detailed balance with unit sticking on RPBE//rev-vdW-DF2 gives the C₂H₂/Ru(10-15) adsorption system (remark: the same calculation in rev-vdW-DF2 missed its lab check on binding energies) a log10 k_des(200 °C) in s⁻¹ of -9.4, a log10 k_des(300 °C) in s⁻¹ of -4.8 and a log10 k_des(400 °C) in s⁻¹ of -1.6.
detailed balance with unit sticking on optB88-vdW//rev-vdW-DF2 predicts that CO* on the Si-terminated hexagonal MoSi₂(10-11) surface (remark: the same calculation in rev-vdW-DF2 missed its lab check on binding energies) has a log10 k_des(200 °C) in s⁻¹ of 2.3, a log10 k_des(300 °C) in s⁻¹ of 4.6 and a log10 k_des(400 °C) in s⁻¹ of 6.3.